First-principles data

| compound | system | method | remark | result |
|---|---|---|---|---|
| gaseous Nb(OH)2 | name: dihydroxoniobium | binary-encounter-Bethe (BEB) theory on G0W0 levels//ωB97X-D3(BJ) | not checked against measurements | total electron-impact ionization cross section at 50 eV 9.99 Å²; total electron-impact ionization cross section at 70 eV 10.5 Å²; total electron-impact ionization cross section at 100 eV 10.2 Å²; total electron-impact ionization cross section at 200 eV 8.26 Å²; total electron-impact ionization cross section at 500 eV 4.96 Å²; total electron-impact ionization cross section at 1000 eV 3.03 Å² |
| non-crystalline In–Ga–Zn oxide with [In]:[Ga]:[Zn] = 1:2:1 | H atom (neighbours Zn at 1.62 Å (which has 3 O), In at 1.80 Å (5 O); nearest O at 2.64 and 2.72 Å; H at 1.90 Å) at an O vacancy holding two H (charge 0; as two H on metals; the missing O was bonded to 2 In, 1 Ga and 1 Zn; nearest metals Zn at 2.1 Å, In at 2.2 Å, Ga at 2.3 Å, In at 2.4 Å and In at 3.3 Å) | LAK on r2SCAN geometries | such values missed their lab check, which had only other elements; a learned potential made the glass | ²H NMR quadrupolar coupling parameter C_Q 0.095 MHz; quadrupolar asymmetry 0.15 |